formula	symmetry	theory	bulk elastic modulus [GPa]
Ba2Pd2Zn	Immm	r2SCAN	39
tetragonal ordered Ga₀.₅Al₀.₅Sb	I4̄2d	r2SCAN	55
tetragonal Ba₄MnO₆	I4/mmm	r2SCAN	93
tetragonal YPd₅Bi₂	I4/mmm	r2SCAN	49
triclinic Ca₄Ni₃Sc(P₂O₇)₄	P1	r2SCAN+U	86
orthorhombic KBa₇Ni₉Ru₃Zn₄GeAs₁₅	Pmm2	r2SCAN	62
monoclinic LaMoO₄Cl	Pc	r2SCAN	71
orthorhombic LiZnGaSi₃S₃	Pmc2₁	r2SCAN+rVV10	66